Calculated properties

ωB97M-V//ωB97X-D3(BJ) gives gas-phase ligand exchange between GeH4 and Al(C2H5)3 to form GeH3CH2CH3 and AlH(C2H5)2 (remark: not checked against measurements) an activation enthalpy at 298 K relative to the separated reactants on the singlet surface of 104.5 kJ mol⁻¹.
r2SCAN+rVV10 predicts that a free-standing Hf0.5Zr0.5O2 slab (parent phase: polar orthorhombic Pca21, orientation: (001), cation layers: 6) (polar axis c, Hf and Zr in alternate planes, 1×2 cell, with 2 × (OH⁻ added on the positive face and H⁺ added on the negative face), doped with 1 La for Hf and 1 F for O per 53 Å² cell, dopants in the outermost cation layer at the polarization's negative face) (remark: this method missed its lab check; includes a lasting rearrangement of the host with the dopants in the middle; includes a rearrangement of a face with the dopants in the middle) has an energy of segregation from the slab's innermost layers (negative when energetically favourable) of -2.009 eV per La.
r2SCAN on HSE06 geometries predicts that the C_{O}-Zr_{Hf} associate in HfO2 [No. 29] (charge -1, spin 1/2, on the O site with 4 Hf at a mean 2.18 Å, about C1 symmetry, nucleus: Zr with 6 O at 2.05 to 2.29 Å and 1 C at 2.19 Å, part of the defect, 2.19 Å from the atom with the most spin) (remark: this charge is never the stable one; the isotropic part is numerically unsure by about 3 MHz; the electron may be partly the host's own; the isotropic part lacks core polarization; in a test radical the isotropic part was over 25% off the all-electron value) has an a_iso(⁹¹Zr) of -37.5 MHz.
ωB97M-V/SMD//B3LYP-D4 predicts that the aqueous cleavage of the Si-Si bond of Si(OH)-Si at a corner of a ten-atom cage cut from silicon and capped with H, as on a (111) face (a cluster model of silicon) by water (helped by H3PO4) (3 further explicit waters, etchant at 1 mol/L, associative path) (remark: this method missed its lab check) has a Gibbs free energy barrier at 25 °C (largest rise from the reactants or any preceding minimum) of 102.6 kJ mol⁻¹, a log10 k (Eyring, per bond, k in s⁻¹, 25 °C, 1 M etchant) of -5.2 and a log_10 of the per-bond second-order Eyring rate constant (M⁻¹ s⁻¹) at 25 °C in the dilute limit of -5.2.
LAK on r2SCAN geometries predicts that an In atom (bonded to 6 O; 3.01 Å from the defect) at an O vacancy with one H 2.5 Å away (charge -1; as H on metal; the missing O was bonded to 3 In and 1 Zn; the metals nearest to the vacant site are In at 1.6 Å, In at 1.8 Å, Zn at 2.7 Å, In at 2.7 Å and In at 3.3 Å) in a-InGaZnO (In:Ga:Zn = 5:1:3) (remark: such values missed their lab check, which had only other elements; a learned potential made the glass; metals trap two of the electrons, and in HSE06 such forms are almost never as stable as charge +1) has a ¹¹⁵In C_Q of -242 MHz.
r²SCAN gives ordered Ti-for-W substitution (1 per 16 W sites) in W [No. 229] (neutral W15Ti cell of symmetry Pm-3m) an average lattice parameter a referred to the host unit cell of 3.164 Å.
r2SCAN+rVV10 gives the etch step *ZrF3 + HF(g) → *ZrF3-F + H (on 1 F) (HF splitting its H-F bond; once the site has reacted with 3 HF) on pristine (001) facet of monoclinic-phase ZrO2 (1.07 nm² cell) (remark: the surface is metastable, as it has a lower form) a Zr-F distance at the transition state (a bond that the reaction forms) of 2.49 Å and a fluorine–hydrogen separation in the transition state for the bond that breaks of 1.01 Å.
ωB97M-V/SMD//B3LYP-D4 predicts that the aqueous cleavage of the Sn-O bond of SnF3-OSi(OH)3 (a cluster model of a silicate of Sn) by HCl (3 further explicit waters, etchant at 1 mol/L, its parts already together, a path on which the metal first binds the new group) (remark: this method missed its lab check; the metal has fewer neighbors than in many solids, so may react far more easily than its film; the metal may hold too few waters; ωB97M-V's barriers on metals are below measured ones; forms with a further bridge, which can be much lower, were left out) has a Gibbs free energy barrier at 25 °C (largest rise from the reactants or any preceding minimum) of 41.9 kJ mol⁻¹ and a lg(k/s⁻¹) per bond from Eyring theory at 25 °C and c(preassociated etchant) = 1 mol/L of 5.5.
RPBE + transition-state theory with a kT/h prefactor predicts that a Ga dangling bond (backed by three N) near the interface of Si3N4 on the polar faces of Al0.25Ga0.75N (0.6 Å into the Al0.25Ga0.75N from interface 1, the metal face, (0001), of Al0.25Ga0.75N against Si3N4, total charge 0, reaction: Ga-H → bare Ga + H on a nearby anion) (remark: one path at one site in one model; a route with other bond changes is lower; not checked against measurements) has a log₁₀ of the forward reaction rate (s⁻¹) including zero-point energy at 125 °C of -17.9 and a log₁₀ of the forward reaction rate (s⁻¹) including zero-point energy at 400 °C of -5.1.
optB88-vdW//rev-vdW-DF2 gives the reaction Hf(CH3)2Cp2* → Hf(CH3)Cp2* + CH3* on Hf/N-terminated HfN(100) (remark: the same calculation in rev-vdW-DF2 missed its lab check) a transition-state energy relative to the gas-phase reactant of -0.57 eV.
ωB97M-V//ωB97X-D3(BJ) gives the gas-phase dissociation Co(CO)2(NO)(py) → Co(CO)(NO)(py) + CO (py: pyridine) (remark: not checked against measurements; spin-contaminated) a BDE at 0 K of 1.01 eV.
ωB97X-D3(BJ) predicts that the transition state of the gas-phase addition WOF4 + SiCl(CH3)3 → W(Si(CH3)3(O))ClF4 (singlet path) has a magnitude of the imaginary vibrational frequency of 192 cm⁻¹ and a total Hirshfeld charge of the reactant 1 fragment of -0.14 e.
r2SCAN+rVV10 gives the reaction O-H* + NbF5 → O-NbF4* + HF (first ligand exchange) on α-Al2O3(0001) bearing 15.3 bridging OH per nm² (hydroxylated) (1.37 nm² cell) a newly formed Nb–O bond distance in the final state of 1.91 Å.
r²SCAN predicts that polar orthorhombic (Pca21) HfO2 with Sc on 12.5% of the cation sites and compensating vacancies on 3.12% of the O sites ((111) film at -2% biaxial strain, one quasi-random Hf28Sc4O62 cell, uniform polarization reversal with the polar and spacer layers swapping roles) (remark: not checked against measurements) has an energy barrier for polarization reversal of 72.7 meV per formula unit, an E_reversed − E_initial (dopants fixed in place) of 43.2 meV per formula unit and a spontaneous polarisation along c, taken as half the switched charge of 49.5 μC/cm2.
GGA-PBEsol gives Zn_5 on bare β-Mo2N-type tetragonal W2N(001) (lowest heaped or upright form) (remark: the surface is metastable, as it has a lower form) a shortest intracluster Zn–Zn distance of 2.50 Å, a nearest-neighbor distance to a surface N atom of 2.15 Å, a net atomic charge summed over the cluster, Bader method of -0.23 e, a Hirshfeld net spin population N↑ − N↓ of the cluster of 0.0 μ_B and a cluster–support adhesion energy, E_adh (gas-phase cluster fixed in the adsorbed geometry as reference, positive for binding) of 7.71 eV.
HSE06 on r2SCAN geometries gives an O atom (bonded to 3 In and 1 Ga; 3.10 Å from the defect) at an O vacancy (charge +2; the missing O was bonded to 2 In and 2 Zn; nearest metals Zn at 2.2 Å, In at 2.5 Å, Zn at 2.6 Å, In at 2.7 Å and Zn at 3.6 Å) in a-InGaZnO (In:Ga:Zn = 3:1:1) (remark: such values missed their lab check; a learned potential made the glass) an electric quadrupole coupling constant C_Q of the O-17 nucleus of 4.80 MHz.
r2SCAN-D4/SMD//B3LYP-D4 predicts that the OH⁻-driven aqueous cleavage of the Si-N bond in the Si-rich SiN_x model cluster Si(SiH3)2(NH2)-NHSiH3 (3 further explicit waters, etchant at 1 mol/L, associative path) (remark: this method missed its lab check; ωB97M-V's Si-N barriers are far below those from measured etch rates) has a Gibbs free energy barrier at 25 °C (largest rise from the reactants or any preceding minimum) of 47.1 kJ mol⁻¹ and a log10 k (Eyring, per bond, k in s⁻¹, 25 °C, 1 M etchant) of 4.5.
PBEsol ΔSCF on r2SCAN+rVV10 geometries gives a Si atom (bonded to N and 3 C) of intact adsorbed SiMe3(NMe2) on bare zinc-blende ZnS(110) (coverage 0.82 per nm²) (remark: not checked against measurements) a Si 2p3/2 binding energy minus that of Si coordinated by one N and 3 C in gas-phase N-(trimethylsilyl)dimethylamine of 0.43 eV.
ωB97M-V//ωB97X-D3(BJ) predicts that the formation of Ta(N(CH3)2)(CH3O)4 and SiH3OCH3 from Ta(CH3O)5 and SiH3N(CH3)2 by gas-phase ligand exchange (remark: not checked against measurements) has a molar reaction enthalpy Δ_rH at T = 298 K of 6.1 kJ mol⁻¹, a Δ_rG(100 °C, 1 bar) of 10.3 kJ mol⁻¹, a Δ_rG(200 °C, 1 bar) of 11.6 kJ mol⁻¹, a Δ_rG(300 °C, 1 bar) of 12.9 kJ mol⁻¹ and a Δ_rG(400 °C, 1 bar) of 14.3 kJ mol⁻¹.
RPBE//rev-vdW-DF2 gives CH4* on Ir(100) (remark: the same calculation in rev-vdW-DF2 missed its lab check) an adsorption energy (negative values indicate binding) of 0.11 eV.
r²SCAN predicts that interstitial C (C_{i}) diffusion in O4SiZr [No. 141] (path: the lowest for long-range travel along one line, charge -2) (remark: not checked against measurements) has a migration energy of 1.59 eV.
optB88-vdW//rev-vdW-DF2 predicts that Ir adatom on Si-terminated IrSi(011) (axes b < a < c) at an Si precoverage of 16.5 nm⁻² (1.57 nm² cell) (remark: the same calculation in rev-vdW-DF2 missed its lab check on clean surfaces; the surface itself rearranges) has an E_f vs. bulk Ir of -1.40 eV and an adsorption energy relative to that on the clean surface (positive = destabilized) of -2.49 eV.
binary-encounter-Bethe (BEB) theory on G0W0 levels//ωB97X-D3(BJ) predicts that gaseous GeH2(AsH3) (name: (arsine)dihydridogermanium) (remark: not checked against measurements) has a total electron-impact ionization cross section at 70 eV of 10.6 Å², a total electron-impact ionization cross section at 100 eV of 9.59 Å², a total electron-impact ionization cross section at 200 eV of 6.87 Å², a total electron-impact ionization cross section at 500 eV of 3.72 Å² and a total electron-impact ionization cross section at 1000 eV of 2.18 Å².
r2SCAN on r2SCAN+rVV10 geometries gives one Kr atom in amorphous Al3O3N (at one cell's bottleneck, centred 2 Å from the nearest atom of the undisturbed glass, closest contact Kr to Al 2.44 Å) (remark: not checked against measurements; a learned potential made the glass; bonds of the glass change; what the saddle joins is unconfirmed; the top is approximate, as no saddle converged) a permeation barrier (highest point on the lowest-barrier path through the glass, relative to the free gas) of 6.39 eV and a migration barrier from the lowest-energy site to the highest saddle point on the most favorable path through the glass of 3.79 eV.